K3AgS2 [R-3c] by r²SCAN+rVV10 → mean atoms-in-molecules (AIM) basin volume for K 23.3 Å3, mean atoms-in-molecules (AIM) basin volume for Ag 32.6 Å3, mean atoms-in-molecules (AIM) basin volume for S 41.2 Å3
LaSi [Cmcm] by r²SCAN → mean atoms-in-molecules (AIM) basin volume for La 25.2 Å3, mean atoms-in-molecules (AIM) basin volume for Si 26.4 Å3
Mg2Pd2Sn [Immm] by r²SCAN → mean atoms-in-molecules (AIM) basin volume for Mg 6.5 Å3, mean atoms-in-molecules (AIM) basin volume for Pd 27.2 Å3, mean atoms-in-molecules (AIM) basin volume for Sn 26.0 Å3
HfCoB3 [Cmcm] by r²SCAN → mean atoms-in-molecules (AIM) basin volume for Hf 10.7 Å3, mean atoms-in-molecules (AIM) basin volume for Co 10.1 Å3, mean atoms-in-molecules (AIM) basin volume for B 8.2 Å3
Y9C4OI8 [Pmmn] by r²SCAN+rVV10 → mean atoms-in-molecules (AIM) basin volume for Y 15.2 Å3, mean atoms-in-molecules (AIM) basin volume for C 22.3 Å3, mean atoms-in-molecules (AIM) basin volume for O 12.8 Å3, mean atoms-in-molecules (AIM) basin volume for I 44.9 Å3
Au(AsF6)2 [P-1] by r²SCAN+rVV10 → mean atoms-in-molecules (AIM) basin volume for Au 18.1 Å3, mean atoms-in-molecules (AIM) basin volume for As 5.2 Å3, mean atoms-in-molecules (AIM) basin volume for F 13.8 Å3
CsPuP2S7 [P2_1/c] by r²SCAN+rVV10 → mean atoms-in-molecules (AIM) basin volume for Cs 37.6 Å3, mean atoms-in-molecules (AIM) basin volume for Pu 20.4 Å3, mean atoms-in-molecules (AIM) basin volume for P 10.0 Å3, mean atoms-in-molecules (AIM) basin volume for S 29.7 Å3
Mg14GaBi [Amm2] by r²SCAN → mean atoms-in-molecules (AIM) basin volume for Mg 16.8 Å3, mean atoms-in-molecules (AIM) basin volume for Ga 37.5 Å3, mean atoms-in-molecules (AIM) basin volume for Bi 47.7 Å3
MgZr3Zn2 [P4/mmm] by r²SCAN → mean atoms-in-molecules (AIM) basin volume for Mg 7.0 Å3, mean atoms-in-molecules (AIM) basin volume for Zr 21.6 Å3, mean atoms-in-molecules (AIM) basin volume for Zn 21.1 Å3
SrAgGa4 [Cmcm] by r²SCAN → mean atoms-in-molecules (AIM) basin volume for Sr 18.4 Å3, mean atoms-in-molecules (AIM) basin volume for Ag 21.5 Å3, mean atoms-in-molecules (AIM) basin volume for Ga 20.9 Å3
CrSbSe2 [R-3m] by r²SCAN → mean atoms-in-molecules (AIM) basin volume for Cr 10.3 Å3, mean atoms-in-molecules (AIM) basin volume for Sb 32.3 Å3, mean atoms-in-molecules (AIM) basin volume for Se 26.6 Å3
Ba3BiO6 [R-3] by r²SCAN → mean atoms-in-molecules (AIM) basin volume for Ba 24.8 Å3, mean atoms-in-molecules (AIM) basin volume for Bi 12.4 Å3, mean atoms-in-molecules (AIM) basin volume for O 16.3 Å3